Calculations on ordered Hg0.25Mg0.75S0.5Se0.5 (P3m1) (under biaxial strain of -3% in the (11-20) plane, other dimensions fixed) with r2SCAN yield a mean nearest-neighbor separation of 2.451 Å, a smallest first-neighbour distance of mercury of 2.516 Å and a longest center-to-vertex distance in the Hg coordination polyhedron of 2.618 Å.

Calculations on HfO6Ti2 (C2) (+1.5% shear, axes [010] and [100]) with PBEsol yield a strain energy per atom of 0.255 meV per atom and a τ_shear of 0.261 GPa.

With PBE, we obtain for ordered Cd0.5Zn0.5S0.5Se0.5 (Pmm2) a bulk modulus B_0 of 55 GPa.

With HSE06, we obtain for ordered Si0.125Ge0.875 (P-43m) a theoretical E_g (direct) of 0.690 eV.

With LDA, we obtain for O4TaW (Cmmm) a DOS near E_F (about ±0.2 eV) of 0.513 states/eV per atom.

Calculations on lanarkite (O5Pb2S) (-3% axial strain in the [010] direction) with MACE-MPA-0 (machine-learned potential) yield a strain energy per atom of 2.560 meV per atom and an applied uniaxial stress (σ > 0 for tension) of -1.646 GPa.

Calculations on NbO4V (P21/c) (spins antiparallel between neighbouring (001) planes) with PBE yield a net magnetization of 0.00 μ_B/atom.

Calculations on ordered Sr0.5Ca0.5ZrO3 (Cmmm) with rigid-ion Morse (force field) (remark: without LO-TO splitting) yield a highest optical phonon frequency at Γ of 880 cm⁻¹.